Computed values

KI3O8 (P-42_1m, #113) / DD-r²SCANH with spin-orbit coupling / computed bandgap 5.5 eV